First-principles data

According to harmonic transition-state theory on r²SCAN+rVV10//rev-vdW-DF2, the reaction H2* → 2 H* on Al-terminated RuAl(100) precovered with 20.5 H per nm² (1.07 nm² cell) (remark: the same calculation in rev-vdW-DF2 missed its lab check on clean surfaces' barriers) has a log10 of the forward rate constant in s⁻¹ at 200 °C of -3.9, a log10 of the forward rate constant in s⁻¹ at 300 °C of -1.1, a log10 of the forward rate constant in s⁻¹ at 400 °C of 0.9, a log10 of the reverse reaction rate per site in s⁻¹ at unit coverages and 300 °C of 4.2 and a log10 of the reactive sticking coefficient at 300 °C, neglecting site blocking by the layer of -11.7.
According to r²SCAN+rVV10, a freestanding (10-10)-oriented film of wurtzite AlN (P63mc, 6 cation layers thick) (3×2 cell, bare, doped with 1 In for Al per 92 Å² cell, dopants in the outermost cation layer) (remark: this method missed its lab check) has an E_seg of In from mid-film, negative = favorable of -0.726 eV per In.